Compound & Case & Functional & Remark & Result \\
\hline
fluorosilicate glass (SiOF) with 7% F (modelled as Si36F8O68) & one Kr atom, at one cell's bottleneck, in a ring of 11 Si and 11 O atoms, centred 1.65 Å from the nearest atom of the undisturbed glass, closest contact Kr to F 2.71 Å & PBE0-D3(BJ) on r2SCAN+rVV10 geometries & not checked against measurements; the glass is a bond-switching model & barrier to permeation (highest point of the easiest path through the glass, relative to the free gas) 1.41 eV; barrier to diffusion (highest point of the easiest path through the glass, relative to the lowest site) 1.67 eV \\
organosilicate glass (SiCOH) with CH3/Si = 2/3 (Si27C18O45H54 model) & one Cl2 molecule & rev-vdW-DF2 on r2SCAN+rVV10 geometries & not checked against measurements; the glass is a bond-switching model; for the intact gas, which may also react with the glass; in some cells a lower path may be missing, or the top is approximate, as no saddle converged, or what the saddle joins is unconfirmed & barrier to permeation (highest point of the easiest path through the glass, relative to the free gas, median over 5 cells) 0.42 eV; barrier to diffusion (highest point of the easiest path through the glass, relative to the lowest site, median over 5 cells) 0.84 eV \\
amorphous SiO2 of ordinary density, built by bond switching & one H2 molecule, at one cell's bottleneck, in a ring of 8 Si and 8 O atoms, centred 2.12 Å from the nearest atom of the undisturbed glass, closest contact H to O 2.41 Å & PBE0-D3(BJ) on r2SCAN+rVV10 geometries & the same calculation in r2SCAN+rVV10 missed its lab check on average over such films; the glass is a bond-switching model & barrier to permeation (highest point of the easiest path through the glass, relative to the free gas) 0.29 eV; barrier to diffusion (highest point of the easiest path through the glass, relative to the lowest site) 0.42 eV \\
SiOCN (amorphous, 11 at% H, model formula Si40O40N18C10H14) & one NH3 molecule, at the bottleneck of a single glass model, ring made of 10 Si, 4 C and 6 O, centered 1.13 Å from the nearest atom of the undeformed glass, closest gas–glass pair H–H at 1.95 Å & rev-vdW-DF2 on r2SCAN+rVV10 geometries & not checked against measurements; the glass is a bond-switching model & barrier to permeation (highest point of the easiest path through the glass, relative to the free gas) 0.62 eV; barrier to diffusion (highest point of the easiest path through the glass, relative to the lowest site) 1.25 eV \\
organosilicate glass (SiCOH) with one methyl group to each Si (modelled as Si22C22O33H66) & one CO2 molecule, at one cell's bottleneck, centred 2.23 Å from the nearest atom of the undisturbed glass, closest contact O to H 2.40 Å & rev-vdW-DF2 on r2SCAN+rVV10 geometries & not checked against measurements; the glass is a bond-switching model; one of the path's saddles is unconfirmed, so the barrier may be too low & barrier to permeation (highest point of the easiest path through the glass, relative to the free gas) 0.00 eV; barrier to diffusion (highest point of the easiest path through the glass, relative to the lowest site) 0.30 eV \\
amorphous InGaZnO4 & one H2O molecule & r2SCAN+rVV10 & not checked against measurements; a learned potential made the glass; for the intact gas, which may also react with the glass; may be too low, as a cell with no path isn't counted; in some cells the gas reacts beyond the saddle & barrier to permeation (highest point of the easiest path through the glass, relative to the free gas, median from one cell) 2.53 eV; barrier to permeation with zero-point energy (highest point of the easiest path through the glass, relative to the free gas, median from one cell) 2.62 eV; barrier to diffusion (highest point of the easiest path through the glass, relative to the lowest site, median from one cell) 2.99 eV; barrier to diffusion with zero-point energy (highest point of the easiest path through the glass, relative to the lowest site, median from one cell) 2.99 eV \\
non-crystalline MgSiO3 & one H2 molecule, bottleneck of one cell, ring = 1 Mg + 4 Si + 5 O, d(bottleneck center–nearest atom) = 1.74 Å in the unperturbed host, guest–host d_min = 2.10 Å for H···O & PBE0-D3(BJ) on r2SCAN+rVV10 geometries & not checked against measurements; a learned potential made the glass & barrier to permeation (highest point of the easiest path through the glass, relative to the free gas) 1.26 eV; barrier to diffusion (highest point of the easiest path through the glass, relative to the lowest site) 1.42 eV \\
organosilicate glass (SiCOH) with one methyl group to three Si (modelled as Si30C10O55H30) & one H2 molecule, at one cell's bottleneck, centred 2.01 Å from the nearest atom of the undisturbed glass, closest contact H to H 2.19 Å & r2SCAN+rVV10 & not checked against measurements; the glass is a bond-switching model & barrier to permeation (highest point of the easiest path through the glass, relative to the free gas) 0.03 eV; barrier to diffusion (highest point of the easiest path through the glass, relative to the lowest site) 0.14 eV; zero-point correction to the barrier to permeation 0.06 eV \\
borophosphosilicate glass with three B and two P to 14 Si (modelled as Si28B6P4O75) & one CH4 molecule, at one cell's bottleneck, in a ring of 4 Si, 1 B, 2 P and 7 O atoms, centred 1.94 Å from the nearest atom of the undisturbed glass, closest contact H to O 2.14 Å & r2SCAN on r2SCAN+rVV10 geometries & not checked against measurements; the glass is a bond-switching model & barrier to permeation (highest point of the easiest path through the glass, relative to the free gas) 2.35 eV; barrier to diffusion (highest point of the easiest path through the glass, relative to the lowest site) 2.38 eV \\
non-crystalline silicon oxycarbide containing 9 atom % C but no H (simulation cell Si42C10O64) & one NO molecule & PBE0-D3(BJ) on r2SCAN+rVV10 geometries & not checked against measurements; the glass is a bond-switching model; the search can miss sites where the gas takes an electron or reacts; in some cells what the saddle joins is unconfirmed, or the top is approximate, as no saddle converged, or the barrier is only a lower bound for its path & barrier to permeation (highest point of the easiest path through the glass, relative to the free gas, median over 5 cells) 0.37 eV; barrier to diffusion (highest point of the easiest path through the glass, relative to the lowest site, median over 5 cells) 0.67 eV \\
non-crystalline HfO2 & one Ne atom & PBE0-D3(BJ) on r2SCAN+rVV10 geometries & not checked against measurements; a learned potential made the glass; in some cells the gas only turns or shifts at the saddle, or a lower path may be missing & barrier to permeation (highest point of the easiest path through the glass, relative to the free gas, median over 5 cells) 3.06 eV \\
hydrogenated a-Si containing 10 atomic percent hydrogen (represented by H12Si108) & one N2 molecule & rev-vdW-DF2 on r2SCAN+rVV10 geometries & not checked against measurements; a learned potential made the glass; for the intact gas, which may also react with the glass; may be too low, as a cell with no path isn't counted; in some cells the gas is partly an ion, which semilocal DFT favours & barrier to permeation (highest point of the easiest path through the glass, relative to the free gas, median over 3 cells) 2.38 eV; barrier to diffusion (highest point of the easiest path through the glass, relative to the lowest site, median over 3 cells) 2.02 eV \\
SiBCN (amorphous, 8 at% H, model formula Si28B24N54C8H10) & one H2 molecule & PBE0-D3(BJ) on r2SCAN+rVV10 geometries & not checked against measurements; the glass is a bond-switching model; for the intact gas, which may also react with the glass & barrier to permeation (highest point of the easiest path through the glass, relative to the free gas, median over 5 cells) 0.27 eV; barrier to diffusion (highest point of the easiest path through the glass, relative to the lowest site, median over 5 cells) 0.46 eV \\
amorphous hydrogenated silicon carbide (a-SiC:H) containing 42 at.% hydrogen (Si40C44H60 model) & one HCl molecule, at the bottleneck of one simulation cell, centered 1.82 Å from the nearest atom of the unperturbed glass, shortest guest–host contact H···H 1.23 Å & rev-vdW-DF2 on r2SCAN+rVV10 geometries & not checked against measurements; the glass is a bond-switching model; for the intact gas, which may also react with the glass; a lower path may be missing & barrier to permeation (highest point of the easiest path through the glass, relative to the free gas) 1.29 eV; barrier to diffusion (highest point of the easiest path through the glass, relative to the lowest site) 1.57 eV \\
non-crystalline Al3O3N & one He atom, diffusion bottleneck of a single cell, ring with 5 Al, 1 N and 4 O, center 0.96 Å from the nearest atom of the guest-free host, shortest contact d(He–Al) = 2.10 Å & PBE0-D3(BJ) on r2SCAN+rVV10 geometries & not checked against measurements; a learned potential made the glass; bonds of the glass change & barrier to permeation (highest point of the easiest path through the glass, relative to the free gas) 1.42 eV; barrier to diffusion (highest point of the easiest path through the glass, relative to the lowest site) 0.97 eV \\
CH2-bridged OSG (SiCOH) with CH2 at 25% of the bridging sites (modeled as Si32C16O48H32) & one H2O molecule & r2SCAN on r2SCAN+rVV10 geometries & not checked against measurements; the glass is a bond-switching model & barrier to permeation (highest point of the easiest path through the glass, relative to the free gas, median over 5 cells) 0.19 eV; barrier to diffusion (highest point of the easiest path through the glass, relative to the lowest site, median over 5 cells) 0.54 eV \\
non-crystalline Si4O5N2 & one HCl molecule, bottleneck of one cell, ring = 7 Si + 3 N + 4 O, d(bottleneck center–nearest atom) = 2.23 Å in the unperturbed host, guest–host d_min = 1.62 Å for H···O & rev-vdW-DF2 on r2SCAN+rVV10 geometries & not checked against measurements; a learned potential made the glass; for the intact gas, which may also react with the glass; the top is approximate, as no saddle converged & barrier to permeation (highest point of the easiest path through the glass, relative to the free gas) 1.44 eV; barrier to diffusion (highest point of the easiest path through the glass, relative to the lowest site) 1.56 eV \\
hydrogenated silicon nitride glass (SiN:H, H atomic fraction 20%) represented by Si44N62H26 & one H2O molecule & r2SCAN on r2SCAN+rVV10 geometries & not checked against measurements; the glass is a bond-switching model; for the intact gas, which may also react with the glass; may be too low, as a cell with no path isn't counted; in some cells the gas reacts beyond the saddle & barrier to permeation (highest point of the easiest path through the glass, relative to the free gas, median over 4 cells) 1.50 eV; barrier to diffusion (highest point of the easiest path through the glass, relative to the lowest site, median over 4 cells) 2.03 eV \\
amorphous sp²-bonded BN & one He atom, at one cell's bottleneck, in a ring of 9 B and 9 N atoms, centred 2.19 Å from the nearest atom of the undisturbed glass, closest contact He to N 2.30 Å & r2SCAN+rVV10 & not checked against measurements; the glass is a bond-switching model & barrier to permeation (highest point of the easiest path through the glass, relative to the free gas) 0.34 eV; barrier to diffusion (highest point of the easiest path through the glass, relative to the lowest site) 0.38 eV; zero-point correction to the barrier to permeation 0.04 eV \\
non-crystalline Si2N2O & one H2O molecule, bottleneck of one cell, ring = 7 Si + 5 N + 2 O, d(bottleneck center–nearest atom) = 1.79 Å in the unperturbed host, guest–host d_min = 1.42 Å for H···O & PBE0-D3(BJ) on r2SCAN+rVV10 geometries & not checked against measurements; a learned potential made the glass; for the intact gas, which may also react with the glass & barrier to permeation (highest point of the easiest path through the glass, relative to the free gas) 2.65 eV; barrier to diffusion (highest point of the easiest path through the glass, relative to the lowest site) 3.23 eV \\
amorphous Ta2O5 & one N2 molecule, at one cell's bottleneck, in a ring of 6 Ta and 6 O atoms, centred 1.48 Å from the nearest atom of the undisturbed glass, closest contact N to O 2.38 Å & rev-vdW-DF2 on r2SCAN+rVV10 geometries & not checked against measurements; a learned potential made the glass; bonds of the glass change; a lower path may be missing & barrier to permeation (highest point of the easiest path through the glass, relative to the free gas) 2.75 eV; barrier to diffusion (highest point of the easiest path through the glass, relative to the lowest site) 2.51 eV \\
a-C:H network whose H atomic fraction is 36% (represented by C96H54) & one H2O molecule, bottleneck of one simulation cell, 24-membered C ring, centred 1.65 Å from the closest atom of the pristine glass, closest contact H···C 1.77 Å & r2SCAN+rVV10 & not checked against measurements; the glass is a bond-switching model; for the intact gas, which may also react with the glass & barrier to permeation (highest point of the easiest path through the glass, relative to the free gas) 0.58 eV; barrier to diffusion (highest point of the easiest path through the glass, relative to the lowest site) 1.17 eV; zero-point correction to the barrier to permeation 0.10 eV \\
non-crystalline Ga2O3 & one H2 molecule, at one cell's limiting aperture, a ring window of 4 Ga and 4 O atoms, centered 1.98 Å from the closest atom of the undeformed glass, nearest contact H–O 1.89 Å & rev-vdW-DF2 on r2SCAN+rVV10 geometries & not checked against measurements; a learned potential made the glass; for the intact gas, which may also react with the glass & barrier to permeation (highest point of the easiest path through the glass, relative to the free gas) 1.54 eV \\
PSG with a 1:8 P:Si atomic ratio (modeled as Si32P4O74) & one HF molecule, at one cell's limiting aperture, a ring window of 7 Si and 7 O atoms, centered 2.52 Å from the closest atom of the undeformed glass, nearest contact H–O 1.80 Å & PBE0-D3(BJ) on r2SCAN+rVV10 geometries & not checked against measurements; the glass is a bond-switching model & barrier to permeation (highest point of the easiest path through the glass, relative to the free gas) -0.15 eV; barrier to diffusion (highest point of the easiest path through the glass, relative to the lowest site) 0.53 eV \\
non-crystalline SiCN hydrogenated to 39 at.% H (cell formula Si36N22C28H54) & one CO molecule & r2SCAN on r2SCAN+rVV10 geometries & not checked against measurements; the glass is a bond-switching model; for the intact gas, which may also react with the glass; in some cells the gas only turns or shifts at the saddle & barrier to permeation (highest point of the easiest path through the glass, relative to the free gas, median over 5 cells) 0.63 eV; barrier to diffusion (highest point of the easiest path through the glass, relative to the lowest site, median over 5 cells) 0.56 eV \\
non-crystalline AlN & one Ne atom, at one cell's limiting aperture, a ring window of 5 Al and 5 N atoms, centered 1.32 Å from the closest atom of the undeformed glass, nearest contact Ne–N 2.22 Å & r2SCAN+rVV10 & not checked against measurements; a learned potential made the glass; bonds of the glass change & barrier to permeation (highest point of the easiest path through the glass, relative to the free gas) 3.70 eV; barrier to diffusion (highest point of the easiest path through the glass, relative to the lowest site) 2.67 eV; zero-point correction to the barrier to permeation 0.04 eV \\
amorphous SiOₓ with x = 1.75 (modelled as Si40O70) & one H2 molecule & r2SCAN+rVV10 & not checked against measurements; the glass is a bond-switching model & barrier to permeation (highest point of the easiest path through the glass, relative to the free gas, median over 5 cells) 0.37 eV; barrier to permeation with zero-point energy (highest point of the easiest path through the glass, relative to the free gas, median over 5 cells) 0.49 eV; barrier to diffusion (highest point of the easiest path through the glass, relative to the lowest site, median over 5 cells) 0.51 eV; barrier to diffusion with zero-point energy (highest point of the easiest path through the glass, relative to the lowest site, median over 5 cells) 0.58 eV \\
hydrogenated amorphous silicon carbonitride (SiCN:H) with 21% H (modelled as Si46N32C26H28) & one triplet O2 molecule, at one cell's bottleneck, in a ring of 9 Si, 4 C and 5 N atoms, centred 1.37 Å from the nearest atom of the undisturbed glass, closest contact O to H 1.74 Å & PBE0-D3(BJ) on r2SCAN+rVV10 geometries & not checked against measurements; the glass is a bond-switching model; the search can miss sites where the gas takes an electron or reacts; for the intact gas, which may also react with the glass; another electronic state may be lower & barrier to permeation (highest point of the easiest path through the glass, relative to the free gas) 1.90 eV; barrier to diffusion (highest point of the easiest path through the glass, relative to the lowest site) 1.77 eV \\
OH-containing amorphous SiO2 (OH/Si molar ratio 1/6, cell composition Si36O75H6) & one Xe atom, at the bottleneck found in one amorphous cell, encircled by 9 Si and 9 O atoms, centered 0.57 Å from the closest unperturbed network atom, Xe and H making the closest contact at 2.67 Å & r2SCAN on r2SCAN+rVV10 geometries & not checked against measurements; the glass is a bond-switching model & barrier to permeation (highest point of the easiest path through the glass, relative to the free gas) 3.39 eV; barrier to diffusion (highest point of the easiest path through the glass, relative to the lowest site) 3.33 eV \\
borosilicate glass with four B to 15 Si (modelled as Si30B8O72) & one H2 molecule, at one cell's bottleneck, in a ring of 7 Si and 7 O atoms, centred 2.06 Å from the nearest atom of the undisturbed glass, closest contact H to O 2.16 Å & rev-vdW-DF2 on r2SCAN+rVV10 geometries & not checked against measurements; the glass is a bond-switching model & barrier to permeation (highest point of the easiest path through the glass, relative to the free gas) 0.32 eV; barrier to diffusion (highest point of the easiest path through the glass, relative to the lowest site) 0.46 eV \\
non-crystalline Al2O3 & one Ne atom, one cell's bottleneck, 5 Al/5 O ring, center 1.82 Å from nearest undisplaced glass atom, min. contact Ne–Al 2.01 Å & PBE0-D3(BJ) on r2SCAN+rVV10 geometries & not checked against measurements; a learned potential made the glass & barrier to permeation (highest point of the easiest path through the glass, relative to the free gas) 2.70 eV; barrier to diffusion (highest point of the easiest path through the glass, relative to the lowest site) 2.48 eV \\
non-crystalline HfSiO4 & one Ne atom, bottleneck of one cell, ring = 3 Hf + 4 Si + 7 O, d(bottleneck center–nearest atom) = 1.46 Å in the unperturbed host, guest–host d_min = 2.32 Å for Ne···O & PBE0-D3(BJ) on r2SCAN+rVV10 geometries & not checked against measurements; a learned potential made the glass; the top is approximate, as no saddle converged & barrier to permeation (highest point of the easiest path through the glass, relative to the free gas) 1.38 eV; barrier to diffusion (highest point of the easiest path through the glass, relative to the lowest site) 1.49 eV \\